Simulation summary

O vacancy near the amorphous Al2O3/amorphous SiO2 interface, 5.4 Å into the amorphous Al2O3 from interface 2, at a site bonded to 2 Al by HSE06 (remark: one site in one model; a metastable level; this method missed its lab check; includes rebonding) -> Franck–Condon (vertical) transition level from charge +1 to 0, above Ev of a-Al2O3 5.37 eV, reorganization energy in the final charge state, q = +1 → 0 1.84 eV, Franck–Condon (vertical) transition level from charge 0 to +1, above Ev of a-Al2O3 1.47 eV, reorganization energy in the final charge state, q = 0 → +1 2.06 eV, ΔQ = (Σ mi ΔR_i²)^½ between charge states +1 and 0 6.1 amu^½ Å